DFT results

* Ca2S5O (space group C2): r²SCAN atomic volume 22 Å³/atom
* titanium(IV) oxide (TiO2) (space group Pmn21), fixed HfO2 cell: LDA calculated Eg 1.8 eV; vs expt.: TiO2 (TiO2(B)): band gap = 3.0 eV (n-type)
* Co6SiGe2 (space group P-62m): GGA-PBEsol volumetric mass density 8.833 g cm⁻³, ⟨dNN⟩ 2.353 Å, unit cell dimension a 6.579 Å, c 2.643 Å, mean distance between the Co site and its first-shell neighbors 2.497 Å
* PdAu intermetallic (space group Pmma): LDA density of states N(E) averaged over approximately EF ± 0.2 eV 0.722 states/eV per atom, avg. Fermi velocity vF 3.997 10⁵ m/s